DFT results

[r2SCAN] LaPtAs, thin film exposing the (110) face, ca. 7 Å thick, in the ordered crystal's own setting, outermost La sites occupied by Eu: net spin moment = 0.92 μB/atom
[SOGGA] RbNiInCl6 [P312]: net spin moment = 0.22 μB/atom
[r2SCAN] Pr2CuO4 [I4/mmm]: net spin moment = 0.53 μB/atom
[BEEF-vdW] hexagonal Ti₂PtAl₃ [No. 194]: net spin moment = 0.23 μB/atom